First-principles data

Calculations on trigonal HfTaSSe3 in P3m1 with PBE+D3(BJ) yield a density of states N(E) averaged over approximately E_F ± 0.2 eV of 0.415 states/eV per atom, a polycrystalline shear modulus in the Voigt-Reuss-Hill approximation of 30.39 GPa, a Young's modulus (Voigt–Reuss–Hill average) of 73.10 GPa, a c11 of 125.2 GPa, a c12 of 23.98 GPa and a c13 of 12.12 GPa.